{"compound": "KTiO2", "space_group": "R-3m", "method": "r2SCAN", "remark": "the magnetic order is undecided", "maximum local magnetic moment [μB]": 0.67, "spontaneous magnetization [T]": 0.00, "magnitude of the spin polarization at the Fermi level [%]": 0.00, "magnetic energy difference ΔE = E_other − EFM (lowest-energy other order) [meV per magnetic atom]": -4}
{"compound": "orthorhombic CoGeNb", "space_group": "#62", "method": "r2SCAN", "average volume per atom [Å^3/atom]": 14.0}
{"compound": "trigonal Al2B2GeHfO12Sr2", "space_group": "#147", "system": "temperature: 300", "method": "Boltzmann equation in PET-MAD, on a structure that the potential relaxed and DFT didn't", "MLIP-BTE ⟨κ_lat⟩ at 300 K [W/(m K)]": 3.02, "lattice thermal conductivity along the most conductive direction at 300 K from the Boltzmann transport equation with a machine-learned potential [W/(m K)]": 3.84, "smallest principal value of the MLIP-based BTE lattice thermal conductivity tensor at 300 K [W/(m K)]": 1.37, "max/min LTC anisotropy at 300 K (MLIP-BTE)": 2.79, "directionally averaged lattice thermal conductivity κL of the isotopically pure crystal at 300 K from the phonon BTE with an ML potential [W/(m K)]": 3.05, "average phonon broadening relative to mode frequency at 300 K from the BTE with a machine-learning force field [%]": 2.52}
{"compound": "triclinic Cs2InSb2Tl", "space_group": "#2", "system": "treated as non-magnetic", "method": "r²SCAN+rVV10", "computed E_gap [eV]": 0.84}